Simulation summary

TASK run on RbGeP (R3m) finished: theoretical bandgap energy = 1.52 eV
PET-OMAD-S (machine-learned potential) run on rock-salt LaSe (Fm-3m) finished: vL (polycrystal) = 4.085 km/s, vt (polycrystal) = 1.688 km/s, Debye temperature from elastic constants = 188.9 K [observed: Debye temperature = 231 K (NaCl type, calorimetric, from specific heat at helium temperatures)]
DFT (PBEsol) run on RhLiS₂ (P3̄m1) finished: orientationally averaged effective hole mass (harmonic average) = 1.144 m_0, arithmetic mean of the Voigt and Reuss shear moduli = 41.22 GPa, E_Hill = 104.6 GPa, C11 = 176.6 GPa, C12 = 62.91 GPa
AM05 run on TiS₂ (C2/m) (remark: doubtful: the gap is so narrow that the bands may be crossed or inverted) finished: theoretical lowest direct band-gap energy E_dir = 0.212 eV
DFT (r2SCAN) run on beta-MoZnO₄, -1.5% uniaxial strain along [001] finished: theoretical bandgap energy = 2.53 eV [observed: unstrained MoZnO4 (wolframite, P2/c): band gap = 3.22 eV]
Stillinger-Weber (force field) run on Zn₂SSe (P4̄m2), at 3 GPa finished: volume = 20.6 Å^3/atom
hybrid DFT (HSE06) run on YP₅ (P2₁/m) finished: theoretical lowest direct band-gap energy E_dir = 1.356 eV
DFT-LDA run on Mg₂GeO₄ (Imma), -1% uniaxial strain along [001] finished: theoretical bandgap energy = 3.10 eV [observed: Mg2GeO4 (spinel, Fd-3m): optical gap = 5.1 eV (film, spectroscopic ellipsometry)]
DFT (r2SCAN) run on MgNb₂Sc (P4/mmm) finished: volume = 19.5 Å^3/atom
MS-B86bl run on Cu₄RuNb (F4̄3m) finished: density of electronic states g(E) within roughly 0.2 eV on either side of the Fermi level = 0.571 states/eV per atom
DFT (r2SCAN) run on SnZr₂ (I4/mmm) finished: frequency of the lowest Γ-point optical mode (negative values denote imaginary frequencies) = 153.4 1/cm
DFT-LDA run on SnNiLa₂ (R3m) finished: theoretical bandgap energy = 0.00 eV
PBEsol+U run on BaCaBO3F (P-6) finished: mean electronic dielectric constant ε∞ = 2.982, n_avg (long-wavelength limit, mean over directions) = 1.727, optical birefringence (extraordinary minus ordinary) = -0.033
r²SCAN+D3(BJ) run on GaInS₃ (P6₃/mmc) finished: volume = 20.9 Å^3/atom
hybrid DFT (HSE06) run on La2CaAl (P4mm) finished: C33 = 47.19 GPa, C44 = 25.61 GPa, Poisson's ratio from the Hill-averaged bulk and shear moduli = 0.213, vL (polycrystal) = 3.677 km/s, vt (polycrystal) = 2.219 km/s, Debye temperature from elastic constants = 226.3 K
SCAN run on Pb₃SrSe₄ (Cmmm) finished: volume = 29.7 Å^3/atom
DFT (r2SCAN) run on CaSnTe2 (P4/mmm) finished: volume = 32.6 Å^3/atom
DFT (r2SCAN) run on SnRbH₂ (C2) finished: frequency of the lowest Γ-point optical mode (negative values denote imaginary frequencies) = 44.40 1/cm, mean electronic dielectric constant ε∞ = 3.545, n_avg (long-wavelength limit, mean over directions) = 1.883
DFT-LDA run on Ag₂CaS₂ (I4/mmm) finished: theoretical bandgap energy = 0.38 eV
hybrid DFT (HSE06) run on Sn₂STe (Pmn2₁), on the lattice of Ge2STe finished: theoretical bandgap energy = 0.00 eV
SCAN run on PbBaGe₂O₆ (Fm3̄m) finished: heat of formation = -1.95 eV/atom
hybrid DFT (HSE06) run on PbMn₃ (Pm3̄m) (remark: not the ground state) finished: magnetic moment = 3.38 μB/atom
MS1 run on La₂Mg (Cmcm), -1% biaxial strain in the (001) plane finished: density of electronic states g(E) within roughly 0.2 eV on either side of the Fermi level = 1.087 states/eV per atom
rVV10 run on HfSe₃ (P2₁/m), -1.5% biaxial strain in the (001) plane (remark: without LO-TO splitting) finished: top zone-centre optical mode = 250 1/cm [observed: unstrained HfSe3 (P21/m): highest zone-centre phonon = 296 cm⁻¹ (298 K, Ag mode, Raman)]